We ran HSE06 on a neutral Zn-on-Zr antisite in HfZrZn4 (space group F-43m) (24-atom cell, from the pure elements) (remark: doubtful: it includes the strain energy of another functional's geometry) and found that its formation energy is 0.12 eV.

We ran HSE06 on the v_Ni^{0} defect in Ir3NiB3 (space group R-3) (28-atom cell, from the pure elements) (remark: doubtful: it includes the strain energy of another functional's geometry) and found that its formation energy is 2.00 eV.